We ran r2SCAN+rVV10 on the reaction WCl5 → WCl4* + Cl* (dissociative adsorption) on clean niobium (110) surface (1.23 nm² cell) and found that its qB(reacting Nb, TS) is 0.42 e, its qB(reacting W, TS) is 0.73 e and its qB(reacting Cl, TS) is -0.69 e.